First-principles data

| Formula | System | Method | Remark | Result |
|---|---|---|---|---|
| magnesium-doped Hf0.5Zr0.5O2 in the polar Pca2_1 phase, Mg on 3.12% of cation sites with compensating V_O on 1.56% of O sites | biaxially strained (-3%) (001) film, single Zr16Hf15MgO63 SQS, coherent polarization reversal, O-crossing path through Pbcm (cation planes traversed) | r²SCAN | not checked against measurements | activation barrier for ferroelectric switching 115.1 meV per formula unit; energy of the switched state relative to the initial state, with the dopant sites unchanged 0.9 meV per formula unit; spontaneous polarization Ps (half the switched charge along c) 65.0 μC/cm2 |
| calcium- and titanium-codoped wurtzite GaN, with 12.5% and 12.5% of cation sites occupied, respectively | zero stress, one Ga36Ca6Ti6N48 SQS supercell, coherent switching path through the planar layered-hexagonal structure | HSE06 on r2SCAN+rVV10 geometries | not checked against measurements | activation barrier for ferroelectric switching 311.1 meV per formula unit |
| polar orthorhombic HfO2 (space group Pca2_1) with 3.12% of the cations replaced by Sc and 3.12% by Nb | 0 GPa, one Hf30ScNbO64 quasirandom supercell, spatially uniform +P to −P switching, tetragonal pathway | r²SCAN | not checked against measurements | activation barrier for ferroelectric switching 82.5 meV per formula unit; energy of the switched state relative to the initial state, with the dopant sites unchanged -0.3 meV per formula unit; spontaneous polarization Ps (half the switched charge along c) 52.2 μC/cm2 |
| boron-doped HfO2 in the polar Pca2_1 phase, B on 12.5% of cation sites with compensating V_O on 3.12% of O sites | 0 GPa, one Hf28B4O62 quasirandom supercell, spatially uniform +P to −P switching, tetragonal pathway | GGA-PBEsol | not checked against measurements; the tetragonal structure is no minimum here, so the path may pass by others | activation barrier for ferroelectric switching 107.9 meV per formula unit; energy of the switched state relative to the initial state, with the dopant sites unchanged 16.1 meV per formula unit; spontaneous polarization Ps (half the switched charge along c) 42.4 μC/cm2 |
| wurtzite Al0.75Sc0.25N with zirconium substituted on 12.5% of cation sites and a compensating cation-vacancy concentration of 4.17% of cation sites | zero stress, one Al28Sc12Zr6N48 SQS supercell, coherent switching path through the planar layered-hexagonal structure | HSE06 on r2SCAN+rVV10 geometries | not checked against measurements | activation barrier for ferroelectric switching 74.2 meV per formula unit |
| wurtzite-structure AlN with 8.33% of its cation sites occupied by Gd | (0001) film under +2% biaxial strain, one quasirandom Al44Gd4N48 supercell, lowest of the unconstrained polarization-reversal paths found, 48 f.u. reversed | r2SCAN+rVV10 | not checked against measurements | activation barrier for ferroelectric switching 67.3 meV per formula unit |
| wurtzite-structure AlN with 16.7% of its cation sites occupied by In | (0001) epitaxial film, biaxial strain of -1%, alloy modelled by one Al40In8N48 SQS, spatially uniform P reversal passing through hexagonal BN-like layers | GGA-PBEsol | not checked against measurements | activation barrier for ferroelectric switching 549.7 meV per formula unit; energy of the switched state relative to the initial state, with the dopant sites unchanged 0.3 meV per formula unit; spontaneous polarization Ps (half the switched charge along c) 134.6 μC/cm2 |
| antimony-doped Hf0.5Zr0.5O2 in the polar Pca2_1 phase, Sb on 12.5% of cation sites with compensating V_O on 3.12% of O sites | zero stress, single Hf14Zr14Sb4O62 SQS, homogeneous polarization switching via Pbcm, O ions crossing the cation planes | r2SCAN+rVV10 | not checked against measurements | activation barrier for ferroelectric switching 169.7 meV per formula unit; energy of the switched state relative to the initial state, with the dopant sites unchanged 34.9 meV per formula unit; spontaneous polarization Ps (half the switched charge along c) 75.4 μC/cm2 |
| noncentrosymmetric orthorhombic Pca2₁ polymorph of Hf0.5Zr0.5O2 | (111) film under -1% biaxial strain, one quasirandom Hf16Zr16O64 supercell, lowest of the unconstrained polarization-reversal paths found, 32 f.u. reversed | GGA-PBEsol | not checked against measurements | activation barrier for ferroelectric switching 36.6 meV per formula unit |
| magnesium- and tantalum-codoped wurtzite AlN, with 25% and 12.5% of cation sites occupied, respectively | (0001) epitaxial film, biaxial strain of +3%, alloy modelled by one Al30Mg12Ta6N48 SQS, spatially uniform P reversal passing through hexagonal BN-like layers | r²SCAN | not checked against measurements | activation barrier for ferroelectric switching 60.4 meV per formula unit; energy of the switched state relative to the initial state, with the dopant sites unchanged -1.1 meV per formula unit; spontaneous polarization Ps (half the switched charge along c) 103.7 μC/cm2 |
| wurtzite-structure ZnO with 16.7% of its cation sites occupied by Cd | zero stress, one Zn40Cd8O48 SQS supercell, coherent switching path through the planar layered-hexagonal structure | HSE06 on r2SCAN+rVV10 geometries | not checked against measurements | activation barrier for ferroelectric switching 127.4 meV per formula unit |
| Hf0.5Zr0.5O2:Sn (Pca2₁, Sn on 18.8% of cation sites) | zero stress, single Hf13Zr13Sn6O64 SQS, homogeneous polarization switching via Pbcm, O ions crossing the cation planes | r²SCAN | not checked against measurements | activation barrier for ferroelectric switching 165.2 meV per formula unit; energy of the switched state relative to the initial state, with the dopant sites unchanged 2.5 meV per formula unit; spontaneous polarization Ps (half the switched charge along c) 79.0 μC/cm2 |
| polar orthorhombic (Pca21) HfO2 with Dy on 6.25% of the cation sites and compensating vacancies on 1.56% of the O sites | stress-free, one quasi-random Hf30Dy2O63 cell, uniform polarization reversal with oxygen crossing the cation planes, through Pbcm | GGA-PBEsol | not checked against measurements | activation barrier for ferroelectric switching 163.1 meV per formula unit; energy of the switched state relative to the initial state, with the dopant sites unchanged 3.1 meV per formula unit; spontaneous polarization Ps (half the switched charge along c) 67.0 μC/cm2 |
| polar o-phase of Hf0.5Zr0.5O2 (Pca2_1) with Sn substituting 6.25% of the cations and 1.56% of the O sites left vacant without charge compensation | zero stress, single Hf15Zr15Sn2O63 SQS, homogeneous polarization switching via Pbcm, O ions crossing the cation planes | r2SCAN+rVV10 | not checked against measurements | activation barrier for ferroelectric switching 139.7 meV per formula unit; energy of the switched state relative to the initial state, with the dopant sites unchanged 2.0 meV per formula unit; spontaneous polarization Ps (half the switched charge along c) 67.6 μC/cm2 |
| polar orthorhombic (Pca21) Hf0.5Zr0.5O2 with Ti on 12.5% of the cation sites | stress-free, one quasi-random Hf14Zr14Ti4O64 cell, uniform polarization reversal with the polar and spacer layers swapping roles | r2SCAN+rVV10 | not checked against measurements; another path to the same state is lower | activation barrier for ferroelectric switching 55.5 meV per formula unit |
| ZrO2:Ce (Pca2₁, Ce on 18.8% of cation sites) | zero stress, single Zr26Ce6O64 SQS, lowest-energy unconstrained switching path found, 32 f.u. reversed | r2SCAN+rVV10 | not checked against measurements | activation barrier for ferroelectric switching 7.5 meV per formula unit |
| calcium-doped ZrO2 in the polar Pca2_1 phase, Ca on 3.12% of cation sites with compensating V_O on 1.56% of O sites | (111) epitaxial film, biaxial strain of +1%, alloy modelled by one Zr31CaO63 SQS, spatially uniform switching via a tetragonal structure | GGA-PBEsol | not checked against measurements | activation barrier for ferroelectric switching 25.4 meV per formula unit; energy of the switched state relative to the initial state, with the dopant sites unchanged 10.1 meV per formula unit; spontaneous polarization Ps (half the switched charge along c) 47.0 μC/cm2 |
| polar orthorhombic (Pca21) HfO2 with Gd on 6.25% of the cation sites, Si on 3.12% of the cation sites and compensating vacancies on 1.56% of the O sites | stress-free, one quasi-random Hf29Gd2SiO63 cell, uniform polarization reversal with oxygen crossing the cation planes, through Pbcm | r2SCAN+rVV10 | not checked against measurements | activation barrier for ferroelectric switching 147.3 meV per formula unit; energy of the switched state relative to the initial state, with the dopant sites unchanged 12.9 meV per formula unit; spontaneous polarization Ps (half the switched charge along c) 70.7 μC/cm2 |
| samarium-doped Hf0.5Zr0.5O2 in the polar Pca2_1 phase, Sm on 6.25% of cation sites with compensating V_O on 1.56% of O sites | 0 GPa, one Hf15Zr15Sm2O63 quasirandom supercell, spatially uniform +P to −P switching, tetragonal pathway | r²SCAN | not checked against measurements; the tetragonal structure is distorted | activation barrier for ferroelectric switching 52.0 meV per formula unit; energy of the switched state relative to the initial state, with the dopant sites unchanged 26.4 meV per formula unit; spontaneous polarization Ps (half the switched charge along c) 46.6 μC/cm2 |
| gallium-doped Hf0.5Zr0.5O2 in the polar Pca2_1 phase, Ga on 6.25% of cation sites with compensating V_O on 1.56% of O sites | (001) epitaxial film, biaxial strain of +2%, alloy modelled by one Hf15Zr15Ga2O63 SQS, spatially uniform switching via a tetragonal structure | DFT-LDA | not checked against measurements; the tetragonal structure is distorted | activation barrier for ferroelectric switching 38.5 meV per formula unit; energy of the switched state relative to the initial state, with the dopant sites unchanged 30.8 meV per formula unit; spontaneous polarization Ps (half the switched charge along c) 41.8 μC/cm2 |
| HfO2:Ti (Pca2₁, Ti on 6.25% of cation sites) | (001)-oriented film at -1% epitaxial strain, biaxial, one Hf30Ti2O64 special quasirandom structure, uniform switching in which polar layers become spacers and vice versa | r²SCAN | not checked against measurements | activation barrier for ferroelectric switching 80.8 meV per formula unit; energy of the switched state relative to the initial state, with the dopant sites unchanged 0.0 meV per formula unit; spontaneous polarization Ps (half the switched charge along c) 55.5 μC/cm2 |
| ZrO2 with niobium on 12.5% of its cation sites and charge-compensating vacancies on 3.12% of its cation sites, in the polar orthorhombic Pca2_1 phase | zero stress, single Zr27Nb4O64 SQS, homogeneous polarization switching via Pbcm, O ions crossing the cation planes | r2SCAN+rVV10 | not checked against measurements | activation barrier for ferroelectric switching 132.6 meV per formula unit; energy of the switched state relative to the initial state, with the dopant sites unchanged 1.0 meV per formula unit; spontaneous polarization Ps (half the switched charge along c) 66.7 μC/cm2 |
| scandium-doped Hf0.5Zr0.5O2 in the polar Pca2_1 phase, Sc on 6.25% of cation sites with compensating V_O on 1.56% of O sites | (111) epitaxial film, biaxial strain of +1%, alloy modelled by one Hf15Zr15Sc2O63 SQS, spatially uniform switching via a tetragonal structure | DFT-LDA | not checked against measurements | activation barrier for ferroelectric switching 39.8 meV per formula unit; energy of the switched state relative to the initial state, with the dopant sites unchanged 6.1 meV per formula unit; spontaneous polarization Ps (half the switched charge along c) 50.5 μC/cm2 |
| Mg-doped wurtzite ZnO with Mg on 25% of cation sites, confined to alternate (0001) planes | stress-free Zn36Mg12O48 supercell, lowest-barrier unconstrained polarization reversal pathway found in 48 f.u. | r²SCAN | not checked against measurements | activation barrier for ferroelectric switching 56.4 meV per formula unit |
| polar orthorhombic (Pca21) ZrO2 with Ba on 9.38% of the cation sites and compensating vacancies on 4.69% of the O sites | stress-free, one quasi-random Zr29Ba3O61 cell, lowest unconstrained path found for polarization reversal in 32 formula units | GGA-PBEsol | not checked against measurements; the polar phase is strongly distorted; the saddle is unconfirmed | activation barrier for ferroelectric switching 24.5 meV per formula unit |
| wurtzite AlN with La on 16.7% of the cation sites | (0001) film at -2% biaxial strain, one quasi-random Al40La8N48 cell, uniform polarization reversal through the layered hexagonal structure | GGA-PBEsol | not checked against measurements | activation barrier for ferroelectric switching 460.5 meV per formula unit; energy of the switched state relative to the initial state, with the dopant sites unchanged 10.3 meV per formula unit; spontaneous polarization Ps (half the switched charge along c) 130.6 μC/cm2 |
| Hf0.5Zr0.5O2:Ge (Pca2₁, Ge on 6.25% of cation sites) | (111) film under -1% biaxial strain, one quasirandom Hf15Zr15Ge2O64 supercell, lowest of the unconstrained polarization-reversal paths found, 32 f.u. reversed | GGA-PBEsol | not checked against measurements | activation barrier for ferroelectric switching 13.6 meV per formula unit |
| barium-doped ZrO2 in the polar Pca2_1 phase, Ba on 6.25% of cation sites with compensating V_O on 3.12% of O sites | zero stress, single Zr30Ba2O62 SQS, homogeneous polarization switching via Pbcm, O ions crossing the cation planes | HSE06 on r2SCAN+rVV10 geometries | not checked against measurements | activation barrier for ferroelectric switching 136.2 meV per formula unit |
| polar orthorhombic HfO2 (S.G. 29, Pca21), 3.12% O site vacancies, uncompensated | (001) film at 0% biaxial strain, Hf32O62 cell, uniform polarization reversal with oxygen crossing the cation planes, through Pbcm | r2SCAN+rVV10 | not checked against measurements | activation barrier for ferroelectric switching 148.1 meV per formula unit; energy of the switched state relative to the initial state, with the dopant sites unchanged 0.0 meV per formula unit; spontaneous polarization Ps (half the switched charge along c) 66.9 μC/cm2 |
| polar orthorhombic (Pca21) ZrO2 with Y on 6.25% of the cation sites and Ta on 6.25% of the cation sites | (001) film at 0% biaxial strain, one quasi-random Zr28Y2Ta2O64 cell, uniform polarization reversal through the tetragonal structure | DFT-LDA | not checked against measurements; probably an upper bound | activation barrier for ferroelectric switching 36.1 meV per formula unit |
| wurtzite-structure GaN with 8.33% of its cation sites occupied by La | (0001) epitaxial film, biaxial strain of +1%, alloy modelled by one Ga44La4N48 SQS, spatially uniform P reversal passing through hexagonal BN-like layers | r2SCAN+rVV10 | not checked against measurements | activation barrier for ferroelectric switching 470.7 meV per formula unit; energy of the switched state relative to the initial state, with the dopant sites unchanged 1.3 meV per formula unit; spontaneous polarization Ps (half the switched charge along c) 122.5 μC/cm2 |
| wurtzite-structure Al0.83Sc0.17N with 8.33% of its cation sites occupied by Y | zero stress, single Al36Sc8Y4N48 SQS, lowest-energy unconstrained switching path found, 48 f.u. reversed | r2SCAN+rVV10 | not checked against measurements | activation barrier for ferroelectric switching 62.6 meV per formula unit |